Computed values

a test of r2SCAN+U's magnetic order (no splitting calculated) predicts that VBa3O6 [Cmc21] (remark: not an altermagnet) has a mean altermagnetic splitting in HSE06 of 0.000 eV.

a test of r2SCAN+U's magnetic order (no splitting calculated) gives Cu5Bi2B4O14 [P-1] (remark: not an altermagnet) a mean altermagnetic splitting in HSE06 of 0.000 eV.

a test of r2SCAN's magnetic order (no splitting calculated) predicts that MnMgLa2Sr2O8 [Pmm2] (remark: not an altermagnet) has a mean altermagnetic splitting in HSE06 of 0.000 eV.

a test of r2SCAN's magnetic order (no splitting calculated) gives Sr2CuSe2O6Cl2 [P21/c] (remark: not an altermagnet) a mean altermagnetic splitting in HSE06 of 0.000 eV.

a test of r2SCAN+U's magnetic order (no splitting calculated) predicts that sarcopside-type Ni3P2O8 (remark: not an altermagnet) has a mean altermagnetic splitting in HSE06 of 0.000 eV.